Computed values

Task: estimate the HSE06@PBE result for an InAl₂P₂As(100) slab in Imm2 (8.0 Å film).
Answer: ionization energy 5.87 eV

Task: estimate the DFT (PBE) result for the (001) surface of Ge in P43212 (9.0 Å film, hydrogen-capped).
Answer: ionization energy 5.14 eV